Calculated properties

| Crystal | Space group | Theory | Calculated minimum direct energy gap less the fundamental gap with the dielectric-dependent range-separated hybrid DD-RSH-CAM [eV] |
|---|---|---|---|
| Na₂MgGeS₄ | No. 7 | DD-RSH-CAM with spin-orbit coupling | 0.00 |
| Na₂SbAsSe₄ | No. 1 | DD-RSH-CAM with spin-orbit coupling | 0.00 |
| ordered Ba₀.₅Sr₀.₅Se₀.₅S₀.₅ | No. 160 | DD-RSH-CAM with spin-orbit coupling | 0.41 |
| LiBaInAs₂ | No. 119 | DD-RSH-CAM with spin-orbit coupling | 0.03 |
| NaI | Fm-3m | DD-RSH-CAM with spin-orbit coupling | 0.00 |
| B3 beryllium telluride | - | DD-RSH-CAM with spin-orbit coupling | 1.76 |
| NaMgSb | No. 216 | DD-RSH-CAM with spin-orbit coupling | 0.00 |
| LiMgSb | No. 62 | DD-RSH-CAM with spin-orbit coupling | 0.53 |
| Tl2Hg3Se4 | C2/c | DD-RSH-CAM with spin-orbit coupling | 0.18 |
| indium antimonate (InSbO₄) | No. 109 | DD-RSH-CAM with spin-orbit coupling | 0.00 |
| HgAlS₂ | No. 38 | DD-RSH-CAM with spin-orbit coupling | 0.66 |
| AlSeCl | No. 62 | DD-RSH-CAM with spin-orbit coupling | 0.06 |
| BaSrNH | No. 156 | DD-RSH-CAM with spin-orbit coupling | 0.18 |
| TiGeO₄ | No. 82 | DD-RSH-CAM with spin-orbit coupling | 0.25 |
| ordered Na₀.₅Li₀.₅AsSe₂ | No. 7 | DD-RSH-CAM with spin-orbit coupling | 0.04 |
| CdIn2Se4 | P-42m | DD-RSH-CAM with spin-orbit coupling | 0.00 |